Simulation summary

| Formula | Space group | Case | Theory | Remark | Result |
|---|---|---|---|---|---|
| La5P4As | - | film, in (001) orientation,, film thickness ~11 Å, {110}-oriented with respect to the parent cubic axes, Ce in place of the outermost La | DFT-HSE06 | - | net magnetization 0.20 μ_B/atom |
| In5MgSe8 | I-4m2, tetragonal | neutral In vacancy (4-fold site), 28-atom supercell, referenced to the pure elements | DFT-HSE06 | doubtful: it includes the strain energy of another functional's geometry | E_f 1.10 eV |
| Ba2Au3Ge | Pmm2 | neutral Ge-on-Au antisite (next to 1 Au and 2 Ge), 24-atom cell | DFT-PBEsol | - | average DOS within approximately ±0.4 eV of the Fermi level 0.513 states/eV per atom |
| NbCrCa2O6 | P21/c, monoclinic | - | DFT-HSE06 | not the ground state | shortest nearest-neighbor distance 1.969 Å |
| Ag2AsS3(010) surface | Imm2, orthorhombic | 17.1 Å thick | DFT-PBEsol | doubtful | surface energy 0.24 J m⁻² |
| TaVN | P3m1 | - | DFT-PBEsol | - | average DOS within approximately ±0.4 eV of the Fermi level 0.504 states/eV per atom |
| orthorhombic TiBaO3 | - | Ti-site Cd, x_Cd = 25% | DFT (LDA) | doubtful | M_tot per cell 0.077 μ_B |
| Sr2Ti2As2OF2 | I4/mmm | (100) surface, 4.0 Å film | DFT (LDA) | doubtful: it includes the strain energy of another functional's geometry | surface energy 1.17 J m⁻² |